crystal  symmetry  functional  electronic DOS in a window of about ±0.4 eV centered on the Fermi energy [states/eV per atom]
TaW<sub>3</sub>S<sub>2</sub>Se<sub>6</sub>  P-6m2  HSE06+D3(BJ)  0.142